Simulation summary

single F-for-O substitution in an amorphous oxide with cation composition In:Ga:Zn = 2:1:1, at an O site originally bonded to In at 2.02 Å, In at 2.06 Å, In at 2.12 Å, Fermi level at the conduction band minimum, against ½F2 and ½O2 | r²SCAN (remark: a learned potential made the glass; not checked against measurements; one site in one model) | formation energy (charge +1) -1.62 eV
Mo(N(CH₃)₂) on the Mo(110) surface | r2SCAN+rVV10//rev-vdW-DF2 (remark: the same calculation in rev-vdW-DF2 missed its lab check) | formation energy (against Mo(s), CH4(g), NH3(g) and H2(g)) 2.00 eV
CH adsorbed on I-precovered Ir(111) with 5.8 I atoms per nm², 1.03 nm² cell | RPBE//rev-vdW-DF2 (remark: the same calculation in rev-vdW-DF2 missed its lab check on clean surfaces) | formation energy (against CH4(g) and H2(g)) 1.37 eV | change in adsorption energy from the clean surface (positive if weaker) 0.55 eV
single N-for-O substitution in an amorphous oxide with cation composition In:Ga:Zn = 3:1:1, at an O site originally bonded to In at 2.06 Å, In at 2.06 Å, In at 2.17 Å, Fermi level at the conduction band minimum, against ½N2 and ½O2 | HSE06 (relaxed in HSE06) (remark: a learned potential made the glass; not checked against measurements, and a related check on crystals missed; one site in one model) | formation energy (charge +1) 4.86 eV | formation energy (charge 0) 4.26 eV | formation energy (charge -1) 3.77 eV
SiFN(CH₃)₂ adsorbed on NiSi(111) exposing both Ni and Si atoms | RPBE//rev-vdW-DF2 (remark: the same calculation in rev-vdW-DF2 missed its lab check; the surface itself rearranges) | formation energy (against CH4(g), NH3(g), SiH4(g), HF(g) and H2(g)) 0.48 eV
Ru(0001) with adsorbed CHNC | rev-vdW-DF2 (remark: this method missed its lab check) | formation energy (against CH4(g), NH3(g) and H2(g)) 3.01 eV
Al(CH3CH(CH2)CH3)3I adsorbed on Al-terminated θ-CuAl2(001) | rev-vdW-DF2 (remark: this method missed its lab check) | formation energy (against Al(s), CH4(g), HI(g) and H2(g)) 4.83 eV
SiI₃ on a ScSi(010) surface terminated by both Sc and Si atoms (indexed with c < a < b) | RPBE//rev-vdW-DF2 (remark: the same calculation in rev-vdW-DF2 missed its lab check; the program warned about an electronic state; some starts fell apart, so it may be short-lived) | formation energy (against HI(g), SiH4(g) and H2(g)) -3.76 eV
TaBr* on Si-terminated TaSi₂(101̄2) | optB88-vdW//rev-vdW-DF2 (remark: the same calculation in rev-vdW-DF2 missed its lab check) | formation energy (against Ta(s), HBr(g) and H2(g)) -1.77 eV
Hf(N(CH3)2)3N adsorbed on Hf/N-terminated HfN(100) | rev-vdW-DF2 (remark: this method missed its lab check; the program warned about an electronic state) | formation energy (against Hf(s), CH4(g), NH3(g) and H2(g)) 0.33 eV
nitrogen incorporated in place of oxygen in the amorphous InGaZnO₄ network, at an O site originally bonded to Ga at 1.88 Å, Zn at 2.06 Å, Ga at 2.15 Å, In at 2.18 Å, Fermi level at the conduction band minimum, against ½N2 and ½O2 | HSE06 (remark: a learned potential made the glass; not checked against measurements, and a related check on crystals missed; one site in one model; may include the glass's own relaxation; includes a lasting rearrangement of the glass) | formation energy (charge +1) 5.58 eV
Ti(cyclo[CCHCHCHCH])Cp adsorbed on Si-terminated TiSi(210) (axes b < c < a) | rev-vdW-DF2 (remark: this method missed its lab check) | formation energy (against Ti(s), CH4(g) and H2(g)) 8.88 eV
SiClOCH(CH₂N(CH₃)₂)(CH₃)(ad) on the (100) face of delta-phase Ni₂Si ending in a layer of Ni (b axis shortest, c axis longest) | RPBE//rev-vdW-DF2 (remark: the same calculation in rev-vdW-DF2 missed its lab check) | formation energy (against CH4(g), NH3(g), H2O(g), SiH4(g), HCl(g) and H2(g)) 3.51 eV
Cl interstitial in amorphous Ga₂O₃, at a site where it rests at charge -1 as a chloride ion, with Cl bonded to Ga at 2.38 Å, Ga at 2.54 Å, Fermi level at the conduction band minimum, against ½Cl2 | HSE06 (remark: a learned potential made the glass; not checked against measurements; one site in one model) | formation energy (charge -1) -1.33 eV
SiFN(CH₃)₂(ads) on PtSi(011) (b < a < c setting) with outermost Si layer | rev-vdW-DF2 (remark: this method missed its lab check) | formation energy (against CH4(g), NH3(g), SiH4(g), HF(g) and H2(g)) -1.08 eV
W [Im-3m], neutral W vacancy | PBEsol on r2SCAN geometries (remark: not checked against measurements) | formation energy 3.41 eV